Simulation summary

CsCl-type ruthenium aluminide, Mo substituting for Al (Mo_{Al}), 1-in-16 replacement by LAK (remark: doubtful: it includes the strain energy of another functional's geometry) -> substitution energy 0.51 eV
Ti6C2N (P42/mnm) by SevenNet-0 (machine-learned potential) -> volume 12.9 Å³ per atom
In2S3 (R-3c), (11-20) surface, 13.1 Å film by DFT-PBEsol -> ionization potential 6.19 eV
Sr2HfPtO6 (C2/m), In substituting for Hf, 1 in 4 by HISS -> computed widest gap near the Fermi level 3.273 eV, largest spin moment on one atom 0.180 μB
WRh₅ (10-10) (P-62m, no. 189), 16.3 Å thick layer by hybrid DFT (HSE06) -> computed band gap 0.00 eV
PtNi₄CuAl₄ (Amm2, no. 38) by DFT-PBEsol -> density of states within about 0.2 eV of the Fermi level 0.508 states/eV per atom, shear modulus (Hill average) 61.97 GPa, Young's modulus (Hill average) 167.1 GPa, Poisson's ratio (Hill average) 0.348, longitudinal speed of sound in a polycrystal 5.669 km/s, transverse speed of sound in a polycrystal 2.739 km/s
rhombohedral potassium niobate, Sc substituting for Nb (Sc_{Nb}), 1-in-7 replacement by DFT (r2SCAN) (remark: doubtful) -> net spin moment of the cell 2 μB
diplatinum silicide (P31m, no. 157), Mg substituting for Si (Mg_{Si}) (site 1 of 2), 1-in-9 replacement by MS-B86bl -> density of states within about 0.4 eV of the Fermi level 0.301 states/eV per atom
CsBiSTe (11-20) (R3m, no. 160), 8.7 Å thick layer by DFT (r2SCAN) -> ionization potential 4.21 eV
ordered ReS₁.₅Se₀.₅ (P-1, no. 2), isolated sheet, layer count 1 by HSE06+D3(BJ) (remark: doubtful: it includes the strain energy of another functional's geometry) -> formation energy -0.52 eV per atom
TiAg₄ (100) (I4/m, no. 87), 6.4 Å thick layer by HSEsol -> density of states within about 0.2 eV of the Fermi level 0.632 states/eV per atom
TaPd₂Cu (P4/mmm, no. 123) by EAM (force field) -> volume 15.1 Å³ per atom
ZrAuIn (P-62m, no. 189) by DFT (r2SCAN) -> volume 20.7 Å³ per atom
Cu3Al (Pmmn), Ni substituting for Cu (site 2 of 2), 1 in 24 by MACE-MPA-0 (machine-learned potential) -> substitution energy -0.34 eV
VW₈ (100) (I4/mmm, no. 139), 18.8 Å thick layer by DFT (r2SCAN) -> density of states within about 0.2 eV of the Fermi level 0.577 states/eV per atom
titanium orthosilicate (010) (P2₁/c, no. 14), 8.8 Å thick layer by LDA+U -> electron affinity 5.35 eV
V3Cr4 (R3m), (11-20) surface, 6.1 Å film by DFT-PBEsol -> work function 4.91 eV
HfZrFe₂Cu (Cc, no. 9) by DFT-PBEsol -> computed band gap 0.00 eV
In₃AlN₃P (P3m1, no. 156), Pb substituting for In (Pb_{In}) (next to 4 N), 1-in-12 replacement by DFT (r2SCAN) -> density of states within about 0.4 eV of the Fermi level 0.131 states/eV per atom
Ti₁₂AgZn₃ (P4/mmm, no. 123), neutral Zn monovacancy (V_{Zn}) (site 2 of 2), 32-site supercell, all Δμ = 0 relative to the elemental phases by DFT-PBEsol -> formation energy 3.31 eV
potassium manganese chloride (100) (P4/mbm, no. 127), 10.3 Å thick layer by BLYP (remark: not the ground state) -> largest spin moment on one atom 4.629 μB
In₅AlN₅As (P3m1, no. 156), Ge substituting for Al (Ge_{Al}), 1-in-4 replacement by DFT (r2SCAN) -> substitution energy 3.25 eV
La3Ta2N6 (I4/mmm), (101) surface, 7.9 Å film by DFT-PBEsol -> surface energy 1.35 J/m²
Sn8Si7C (P1), neutral Sn vacancy (site 2 of 8), 32-atom cell by HSE03 -> density of states within about 0.4 eV of the Fermi level 0.212 states/eV per atom
HfSnS₂Te₂ (Cm, no. 8), As substituting for Te (As_{Te}) (site 3 of 3), 1-in-12 replacement by DFT-PBEsol (remark: doubtful: the average over energy may be far from the value at the Fermi level itself, and can even change the other way) -> density of states within about 0.4 eV of the Fermi level 0.309 states/eV per atom
SrPdSb (11-20) (P-6m2, no. 187), 6.8 Å thick layer by r2SCAN+D3(BJ)-ATM+SOC -> work function 3.82 eV
ordered In₀.₅Ga₀.₅Se (Imm2, no. 44), isolated sheet, 2 ML by r2SCAN-L -> ionization potential 5.67 eV
Cs₂MnF₂Cl₄ (100) (I4/mmm, no. 139), 13.8 Å thick layer by DFT-PBEsol -> electron affinity 5.32 eV
Ba₂PtPdGa₆ (11-20) (R-3m, no. 166), 13.1 Å thick layer by DFT (r2SCAN) -> work function 3.65 eV
BaCaZnBi2 (Cmc21), (100) surface, 4.8 Å film by DFT (LDA) (remark: doubtful: it includes the strain energy of another functional's geometry) -> surface energy 0.77 J/m²
Na₈Mo₂N₄S₃O (P1, no. 1) by PET-MAD-S 1.6 (machine-learned potential) -> shear modulus (Hill average) 14.46 GPa, Young's modulus (Hill average) 37.71 GPa, highest zone-centre vibration of the computed cell 945.2 cm⁻¹, Poisson's ratio (Hill average) 0.304, longitudinal speed of sound in a polycrystal 4.412 km/s, transverse speed of sound in a polycrystal 2.343 km/s
HfZr₂Ti₂N₅ (001) (Immm, no. 71), 15.6 Å thick layer by DFT (r2SCAN) -> mean distance to the nearest neighbour 2.163 Å, distance between the film's outermost nuclei 14.09 Å, shortest distance between two atoms 2.008 Å